r²SCAN predicts that WRu3O8 (space group P2/m) has an atomic volume of 11 Å³ per atom. PBEsol predicts that Ti2TaNbAl12 (space group Pmmm) has an atomic volume of 16 Å³ per atom.